DFT results

hexagonal NbMoN2 (P-6m2) by MACE-MPA-0 (machine-learned potential) => bulk modulus 424 GPa
RbLiTa2O6 (Fm-3m) by PBEsol => bulk modulus 205 GPa
ThGeSe (I4/mmm) by PBEsol => bulk modulus 99 GPa
monoclinic Bi4PO4I (C2/m) by SevenNet-0 (machine-learned potential) => bulk modulus 51 GPa
hexagonal Ta6AlGeC4 (P-6m2) by PET-OMAD-S (machine-learned potential) => bulk modulus 215 GPa
Zn2SSe (P4/mmm) by PW91 => bulk modulus 77 GPa
fcc indium metal by PBE => bulk modulus 37 GPa [observed: In (I4/mmm): bulk modulus 41.9 GPa]
wurtzite lithium bromide by PBEsol => bulk modulus 21 GPa [observed: LiBr (rocksalt, Fm-3m): bulk modulus 23.8 GPa (293 K)]